* monoclinic HfO₂, tantalum–aluminum complex (Ta_Hf–Al_Hf), lowest-energy structure taken separately for each charge: HSE06 (remark: the pair may not be bound; the supercell may bias an open shell's anisotropy; not checked against measurements) slope of the formation energy with tensile biaxial strain in the (001) plane (charge -2, Fermi level at the valence band top) 112 meV/%, slope of the formation energy with tensile strain under uniaxial stress along [100] (charge -2, Fermi level at the valence band top) -69 meV/%